crystal & space group & system & functional & remark & surface energy [J m-2] \\
\hline
(010) PtPd$_{4}$Bi surface & C2/m, monoclinic & 8.5 Å film & DFT-r2SCAN & - & 1.50 \\
Cu2O & P43212 & (101) surface, 7.0 Å film & BEEF-vdW & doubtful: it includes the strain energy of another functional's geometry & 0.26 \\
(110) LaY$_{4}$Au$_{5}$ surface & P4/mmm, tetragonal & 5.0 Å film & r2SCAN+SOC & doubtful: it includes the strain energy of another functional's geometry & 1.00 \\
(10$\bar{1}$0) Zr$_{2}$Pd$_{4}$ZnAl surface & P$\bar{3}$m1, trigonal & 11.1 Å film & vdW-DF3-opt2 & doubtful: it includes the strain energy of another functional's geometry & 2.16 \\
(100) HfAsP surface & P4/nmm, tetragonal & 10.7 Å film & r2SCAN+SOC & doubtful: it includes the strain energy of another functional's geometry & 1.43 \\
(001) LaPb surface & I4$_{1}$/amd, tetragonal & 11.0 Å film & DFT-r2SCAN & - & 0.52 \\
(110) Zr$_{2}$AgIn surface & P4/mmm, tetragonal & 4.4 Å film & DFT-r2SCAN & - & 1.43 \\
(110) Ti$_{3}$Fe$_{4}$Ga surface & P4/mmm, tetragonal & 8.2 Å film & SOGGA & doubtful: it includes the strain energy of another functional's geometry & 2.72 \\
(11$\bar{2}$0) PtAu$_{2}$ surface & P$\bar{3}$m1, trigonal & 7.1 Å film & EAM (force field) & - & 0.74 \\
(110) rocksalt PbTe surface & - & 6.8 Å film & DFT (LDA) & doubtful: it includes the strain energy of another functional's geometry & 0.58 \\
PdZnF6 & R-3 & (11-20) surface, 10.0 Å film & DFT-HSE06 & - & 0.65 \\
(110) ScHfIrPd surface & F$\bar{4}$3m, cubic & 9.2 Å film & vdW-DF-C09 & doubtful: it includes the strain energy of another functional's geometry & 1.89 \\
Hf3TaNb2C6 & C2/m & (010) surface, 9.6 Å film & HSE12s & doubtful: it includes the strain energy of another functional's geometry & 3.73 \\
Mg2RhAl3 & P63/mmc & (10-10) surface, 4.5 Å film & DFT-PBEsol & - & 1.12 \\
D023 MgAg3 & I4/mmm & (100) surface, 4.1 Å film & DFT-PBEsol & - & 1.13 \\
BeCdSe2 & Pmc21 & (010) surface, 7.0 Å film & SCAN+rVV10 & doubtful: it includes the strain energy of another functional's geometry & 0.52 \\